Computed values

Task: estimate the r²SCAN+rVV10 result for MgZn2S3 in Cmc21.
Answer: maximum eigenvalue of the hole effective-mass tensor 1.46 m₀, energy separation to the next band at the valence band maximum 0.01 eV, minimum VB1–VB2 splitting over states near the VBM 0.00 eV and abs(E<sub>v</sub>↑ − E<sub>v</sub>↓) 0.00 eV

Task: estimate the r²SCAN+rVV10 result for Pd<sub>4</sub>Se(001) on top of Cu(100), coincidence cell 2.
Answer: work of separation (WoS) 3.58 J/m², shortest nearest-neighbour distance across the interface 2.45 angstrom and work function difference (Pd<sub>4</sub>Se minus Cu) 0.188 eV